Simulation summary

At the r2SCAN level, an O atom (bonded to 1 Ga and 2 Zn; to 2 Ga and 2 Zn without the defect; 3.38 Å from the defect) at an O vacancy (charge +2; the missing O was bonded to 1 In and 2 Zn; nearest metals Zn at 2.6 Å, Zn at 2.7 Å, In at 3.1 Å, Zn at 3.5 Å and Ga at 3.6 Å) in amorphous InGaZnO4 cooled from the melt at 270 K/ps (remark: not checked against measurements; a learned potential made the glass; includes a lasting rearrangement of the glass; without the cell's charged background, about 0.2 eV higher per unit of positive charge; with the core hole its sign may differ) shows an initial-state O 1s binding-energy shift (relative to its element's mean in the defect-free film) of 0.33 eV and an initial-state O 1s binding-energy shift (relative to the same atom without the defect) of -0.62 eV.
According to r2SCAN, an O atom (bonded to 2 In and 1 Zn; 3.25 Å from the defect) at interstitial H (charge -1; as H on metal; nearest metals Ga at 1.6 Å, Zn at 2.0 Å, In at 2.7 Å, Zn at 3.0 Å and Zn at 3.3 Å) in amorphous In-Ga-Zn-O (In:Ga:Zn = 4:2:3) (remark: not checked against measurements; a learned potential made the glass; usually not the lowest form at this charge; without the cell's charged background, about 0.2 eV higher per unit of positive charge; with the core hole its sign may differ) has an initial-state O 1s binding-energy shift (relative to its element's mean in the defect-free film) of -0.78 eV and an initial-state O 1s binding-energy shift (relative to the same atom without the defect) of -0.15 eV.
According to r2SCAN, an O atom (bonded to 1 In and 2 Ga; 2.83 Å from the defect) at an O vacancy holding one H (charge +1; as H on metal; the missing O was bonded to 1 In and 3 Ga; nearest metals Ga at 1.8 Å, In at 2.0 Å, Ga at 2.5 Å, Ga at 2.7 Å and Ga at 3.0 Å) in amorphous InGaO_x (In/Ga = 1/1) (remark: not checked against measurements; a learned potential made the glass; without the cell's charged background, about 0.2 eV higher per unit of positive charge; with the core hole its sign may differ) has an initial-state O 1s binding-energy shift (relative to its element's mean in the defect-free film) of 0.33 eV and an initial-state O 1s binding-energy shift (relative to the same atom without the defect) of 0.12 eV.